When a short-circuited asymmetric capacitor of tetragonal BaTiO3 (001) (P4mm) on SrRuO3(001) with SrO termination, topped by Al(001) (17 cation planes thick, ending in TiO2, cubic perovskite SrRuO3 and fcc Al strained to fit the film, abrupt single-domain model, polarized away from the top interface, reached by spontaneous reversal from the opposite polarity, planes counted from the interface that the polarization points away from) is calculated with r2SCAN+rVV10 (remark: not checked against measurements; an electrode reconstructed), the electronic density of states D(E_F) in cation layer 13 is 0.010 per eV per cation, the electronic density of states D(E_F) in cation layer 14 is 0.00011 per eV per cation, the electronic density of states D(E_F) in cation layer 15 is 0.0057 per eV per cation, the electronic density of states D(E_F) in cation layer 16 is 0.0014 per eV per cation and the electronic density of states D(E_F) in cation layer 17 is 0.072 per eV per cation.
When an MFM capacitor of tetragonal (P4mm) PbZr0.5Ti0.5O3 (001) with its Ni-terminated NiAl(001) top and bottom electrodes shorted (16 cation planes thick, ending in (Zr,Ti)O2 below and PbO above, ordered alloy, CsCl-type NiAl strained to fit the film, abrupt single-domain model, polarized away from the top interface, planes counted from the interface that the polarization points away from) is calculated with r2SCAN+rVV10 (remark: not checked against measurements), the electronic density of states D(E_F) in cation layer 13 is 0.00076 per eV per cation, the electronic density of states D(E_F) in cation layer 14 is 0.025 per eV per cation, the electronic density of states D(E_F) in cation layer 15 is 0.017 per eV per cation and the electronic density of states D(E_F) in cation layer 16 is 0.32 per eV per cation.